Compound & Space group & Functional & Remark & Result \\
\hline
InAl$_{4}$N$_{2}$As$_{3}$ & I$\bar{4}$m2, No. 119 & HSE06 & - & computed band gap E$_{g}$ 0.00 eV \\
UPt$_{5}$Al$_{2}$ intermetallic & I4/mmm, No. 139 & MACE-MPA-0 (machine-learned potential) & without LO-TO splitting & maximum zone-center phonon frequency (no LO-TO splitting) 302 1/cm \\